crystal, space group, case, functional, remark, result
ZnMn2F6, P42/mnm, at 300 K, r2SCAN+U, -, lattice thermal conductivity (a) 5.4 W/(m K); lattice thermal conductivity (b) 5.4 W/(m K); lattice thermal conductivity (c) 6.9 W/(m K)
trigonal Al1 Ge1 H1 Sr1, No. 156, -, r²SCAN, -, strongest Raman line 126 cm-1; strongest Raman line percent of area 47; strongest Raman line efficiency 2300 ×10⁻⁹ per cm per sr; total Raman efficiency 4800 ×10⁻⁹ per cm per sr; mean electronic permittivity 11.39
triclinic As1 In3 Te4 Zn1, No. 1, -, r2SCAN + SOC, "The undoped crystal's own electrons and holes change the coefficient by 10 μV/K or more up to 10¹⁸ per cm³ at 900 K, and the second set's often at heavier doping and lower temperature too. Those values hang on the gap, and on giving electrons and holes the same relaxation time. r2SCAN usually makes a gap too narrow. HSE06 gives these bands a gap of 1.20 eV", undoped conductivity over relaxation time (600 K) 0.00038 ×10¹⁸ per Ω m s; undoped conductivity over relaxation time (900 K) 0.014 ×10¹⁸ per Ω m s
Na2Se2O7, P-1, at 300 K, r²SCAN, -, frequency below which heat is carried in 100 nm grains (50%) 43 cm-1; frequency below which heat is carried in 100 nm grains (90%) 349 cm-1